DFT results

DFT-LDA gives Ti4GaC2S (space group P-6m2) (remark: doubtful: it includes the strain energy of another functional's geometry) a formation energy of -1.18 eV per atom.
MACE-MPA-0 (machine-learned potential) predicts that SrPbZr3O8 (space group Cm) has a formation energy of -3.09 eV per atom.
r2SCAN+rVV10 gives trigonal V2CoNi2Si4 (vanadium cobalt nickel silicide) (space group P3m1) (remark: doubtful: it includes the strain energy of another functional's geometry) a formation energy of -0.20 eV per atom.
r²SCAN predicts that orthorhombic Zr6VNiO2 (zirconium vanadium nickel oxide) (space group Amm2) has a formation energy of -1.29 eV per atom.
r2SCAN+SOC gives cubic TiNbVIr intermetallic (space group F-43m) a formation energy of -0.52 eV per atom.
PET-OMat-S (machine-learned potential) predicts that hexagonal LaIrAl intermetallic (space group P-62m) has a formation energy of -0.83 eV per atom.
r²SCAN gives trigonal C4SiTa2Ti (space group P3m1) a formation energy of -0.17 eV per atom.
HSE predicts that FePt4Pd4 (space group I4/mmm) (remark: doubtful: it includes the strain energy of another functional's geometry) has a formation energy of -0.26 eV per atom.